Simulation summary

When monoclinic W4YLa3B16 (space group Pm, monoclinic) (temperature: 300) is calculated with Boltzmann equation in the hybrid HSE06, the Tr(κph)/3 at room temperature at the HSE06 level is 35.7 W/m·K, the LTC in the most thermally resistive direction at room temperature from the phonon Boltzmann equation at the HSE06 level is 25.32 W/m·K, the κph anisotropy ratio (max/min, 300 K, HSE06-BTE) is 2.00, the mean frequency-normalised phonon linewidth at room temperature from HSE06 Boltzmann transport is 0.39 % and the relative weight of the Wigner coherence term in κ_lat at room temperature (BTE with the HSE06 hybrid functional) is 0.55 %.